DFT results

r2SCAN meta-GGA gives an O vacancy near the interface of amorphous SiO2 on amorphous InGaZnO4 (model 2) (0.5 Å into the amorphous InGaZnO4 from interface 1, total charge +2, reaction: H in the O vacancy + H on a nearby anion → the vacancy + H2) (remark: one path at one site in one model; the reactants have a lower arrangement; only H's modes are counted, with one too many at the saddle; not checked against measurements) a ΔE_ZPE‡ (forward, H) of -0.118 eV, a zero-point energy correction to the forward activation energy, with deuterium of -0.084 eV, a ZPE correction to the reverse activation energy (H) of 0.056 eV, a zero-point contribution to the barrier of the back reaction with deuterium of 0.040 eV, a ΔE_ZPE (reaction, H) of -0.174 eV and a zero-point vibrational energy (ZPVE) correction to the energy of reaction, deuterium case of -0.123 eV.

r2SCAN meta-GGA gives a near-interfacial dangling bond on a C atom that replaces a top-layer Si and bonds to three other C atoms in SiO₂-covered polar-face 4H-SiC (model 4) (0.9 Å into the 4H-SiC from interface 1, the Si face, (0001), of 4H-SiC against SiO2, total charge 0, reaction: C-H + HF → C-F + H2) (remark: one path at one site in one model; an end point may not be fully relaxed; more than one step, with one saddle converged; a lower spin state wasn't relaxed; only H's modes are counted; not checked against measurements) a ΔE_ZPE‡ (forward, H) of -0.311 eV, a zero-point energy correction to the forward activation energy, with deuterium of -0.220 eV, a ZPE correction to the reverse activation energy (H) of -0.064 eV, a zero-point contribution to the barrier of the back reaction with deuterium of -0.045 eV, a ΔE_ZPE (reaction, H) of -0.247 eV and a zero-point vibrational energy (ZPVE) correction to the energy of reaction, deuterium case of -0.175 eV.

r2SCAN meta-GGA predicts that a Si dangling bond (backed by two Si and one O) near the interface of SiO2 on Si(001) under 1.5% biaxial tension (0.7 Å into the Si from interface 2, total charge 0, reaction: Si• + H2 → Si-H + H) (remark: one path at one site in one model; the released atom ends up bonded, not free; only H's modes are counted; the same calculation in HSE06 missed its lab check) has a ΔE_ZPE‡ (forward, H) of -0.130 eV, a zero-point energy correction to the forward activation energy, with deuterium of -0.092 eV, a ZPE correction to the reverse activation energy (H) of -0.154 eV, a zero-point contribution to the barrier of the back reaction with deuterium of -0.109 eV, a ΔE_ZPE (reaction, H) of 0.025 eV and a zero-point vibrational energy (ZPVE) correction to the energy of reaction, deuterium case of 0.017 eV.

r2SCAN meta-GGA gives a Si dangling bond (Si₂O back-bonds) near the interface of SiO₂ with Si₀.₇₅Ge₀.₂₅(001) strained to the Si lattice (0.7 Å into the Si0.75Ge0.25 from interface 2, total charge +1, reaction: among the atoms of Si-H + H on an anion, a step that breaks O-H and forms H-H) (remark: one path at one site in one model; a more direct path may be much lower; the H2 is bound to the site; only H's modes are counted; the same calculation in HSE06 missed its lab check) a ΔE_ZPE‡ (forward, H) of -0.100 eV, a zero-point energy correction to the forward activation energy, with deuterium of -0.071 eV, a ZPE correction to the reverse activation energy (H) of -0.016 eV, a zero-point contribution to the barrier of the back reaction with deuterium of -0.011 eV, a ΔE_ZPE (reaction, H) of -0.084 eV and a zero-point vibrational energy (ZPVE) correction to the energy of reaction, deuterium case of -0.060 eV.